Simulation summary

1. substitutionally F-doped Zn2SnO4 (P4122) (3.12% of O sites, 1.5×10²¹ cm⁻³), periodic array of neutral dopants, site beside 3 Zn and 1 Sn, at the undoped r2SCAN lattice, site symmetry 1: r2SCAN (remark: not checked against measurements; another form is close in energy, and other methods may prefer it) spin-orbit correction to the Fermi energy measured from the conduction band minimum of the undoped host with rigid bands at the same electron density 0.000 eV
2. MgZnO2:Ga (space group Pmc2₁) with Ga substituting 6.25% of Mg, [Ga_Mg] = 1.3×10²¹ cm⁻³, ordered alloy, periodic array of neutral dopants, at the undoped r2SCAN lattice: r2SCAN (remark: not checked against measurements) spin-orbit correction to the Fermi energy measured from the conduction band minimum of the undoped host with rigid bands at the same electron density 0.000 eV